Au substituting for Ag in AgInPtO4 in Imma (1 in 4) was studied in HSE06, where its computed widest DOS gap near the Fermi level EF equals 1.962 eV and its computed energy gap between occupied and unoccupied states equals 1.962 eV.
Within WC, the Ti₂VGe₆(001) surface in C222, orthorhombic (13.4 Å thick film) is found to have a WF of 3.98 eV.
the CuIn₂Sb₂(001) surface in P2₁/c, monoclinic (8.4 Å thick film) was studied in HSE06 (remark: doubtful), where its mean density of states in a window of roughly ±0.2 eV centred on EF equals 0.168 states/eV per atom.
The point defect V_Nb[0] (next to 4 Nb and 4 Ta) in Ta₃Nb₈ in C2/m, monoclinic (tantalum-rich, 33 atoms/cell) was studied in PBEsol, where its E_form equals 3.01 eV.
AgBrCl in Cm was studied in HSE06+D3(BJ), where its mean density of states in a window of roughly ±0.2 eV centred on EF equals 0.617 states/eV per atom and its avg. Fermi velocity vF equals 3.846 10⁵ m/s.
the ScPtPdIn(110) surface in F4̄3m, cubic (9.2 Å thick film) was studied in HISS+SOC (remark: doubtful), where its mean density of states in a window of roughly ±0.2 eV centred on EF equals 0.331 states/eV per atom.
The point defect V_As[0] (site 2 of 5) in GaAl₅PAs₅ in Pmm2, orthorhombic (24-site supercell, all Δμ = 0 relative to the elemental phases) was studied in r2SCAN, where its E_form equals 4.01 eV.
The point defect Oᵢ[0] in InAl₅P₂As₄ in Pm, monoclinic (24-site supercell, all Δμ = 0 relative to the elemental phases) was studied in r2SCAN, where its E_form equals -2.09 eV.